First-principles data

| Compound | System | Theory | Workfunction [eV] |
|---|---|---|---|
| CaAgCuSi2 | (100)-oriented slab, about 8 Å thick, with Pd for the outermost Ag | HSE06 | 4.1 |